{"compound": "MgZrAuPd", "space_group": "F4̄3m", "method": "r2SCAN", "formation enthalpy [eV per atom]": -0.67}
{"compound": "MgRuSn2O6", "space_group": "C2/m", "method": "PBEsol", "formation enthalpy [eV per atom]": -1.50}